Computed values

Within r²SCAN+rVV10, C7H12N2O3 (#2) is found to have an electron effective mass of 5.90 m_e.
MgGa2S4 (#111) was studied in r²SCAN, where its electron effective mass equals 0.26 m_e.